Simulation summary

Formula, System, Method, Remark, Morse-corrected vibrational frequency [1/cm]
OH-terminated α-cristobalite SiO2(101) with 4.9 single Si-OH groups per nm², "band of the O-H stretch of weakly hydrogen-bonded OH bonded to Hf and Si (one mode per cell) at the reacting site after the step O-HfI3* + NH3 → O-HfI2(NH2)* + HI (earlier: HfI4 binds at O-H and loses I as HI), A_cell = 1.6 nm²", r2SCAN+rVV10, such values missed their lab check in r2SCAN+rVV10; the product may have lower forms; rough for a hydrogen-bonded group, 3451